First-principles data

## (10-10) surface of β-Si3N4 terminated by NH2 (4.5 nm⁻²) and NH (4.5 nm⁻²), etch step (*N)3Si(NH2) + HF(g) + HF(g) → (*N)3SiF + HF(g) + NH3(g) (HF replacing NH2, with a second HF as the proton's relay), in-plane cell area of 1.32 nm²
r²SCAN+rVV10 results
remark: this method missed its lab check on barriers; a higher saddle may lie on the way; the saddle covers only a later part of the step; the saddle covers only part of the step
energy barrier from the adsorbed reactants to the transition state: 1.06 eV
TS energy relative to isolated reactants: -0.92 eV
backward barrier from the surface-bound products: 1.05 eV